crystal	case	method	remark	anharmonic fundamental wavenumber (along this mode alone) [cm-1]	anharmonic first-overtone wavenumber [cm-1]	anharmonic fundamental wavenumber (with D in place of H) [cm-1]	anharmonic H/D wavenumber ratio	anharmonic change of the wavenumber (from the harmonic one) [%]
tetragonal tin monoxide	Sn-site K neighboring the H interstitial, charge 0, C1 but nearly Cs symmetry, local vibrational mode: the highest of 3, mainly a stretch of O-H	r2SCAN meta-GGA	the structure may be metastable in r2SCAN; the neighbours' giving way would lower it by roughly 1%	3128	5966	2333	1.341	-7.6
antiferrodistortive STO	H interstitial, charge +1, C1 but nearly C2v symmetry, local vibrational mode: the highest of 2, mainly a stretch of O-H	r2SCAN meta-GGA	the perfect host has unstable modes in r2SCAN	3417	6629	2525	1.353	-5.4
zinc-blende indium phosphide	P-site O neighboring the H interstitial, charge +2, Cs symmetry, local vibrational mode: the highest of 5, mainly a stretch of O-H	r2SCAN meta-GGA	the structure may be metastable in r2SCAN	3442	6702	2541	1.355	-4.8